{"compound": "silver zinc antimonide Ag14ZnSb", "space_group": "Amm2", "method": "r²SCAN", "NN Ag–Ag separation [Å]": 2.87, "nearest-neighbour bond length d(Ag–Zn) [Å]": 2.88, "nearest-neighbour bond length d(Ag–Sb) [Å]": 2.92}
{"compound": "C8H6MoO3", "space_group": "P21/c", "method": "r²SCAN+rVV10", "nearest-neighbour bond length d(H–C) [Å]": 1.08, "nearest-neighbour bond length d(C–O) [Å]": 1.15, "nearest-neighbour bond length d(Mo–H) [Å]": 1.71}
{"compound": "W2Bi3SbO12", "space_group": "P1", "method": "r²SCAN", "nearest-neighbour bond length d(W–O) [Å]": 1.78, "nearest-neighbour bond length d(Sb–O) [Å]": 2.03, "nearest-neighbour bond length d(Bi–O) [Å]": 2.14}
{"compound": "barium tungsten nitride Ba2WN3", "space_group": "P-1", "method": "r²SCAN", "nearest-neighbour bond length d(W–N) [Å]": 1.83, "nearest-neighbour bond length d(Ba–N) [Å]": 2.76}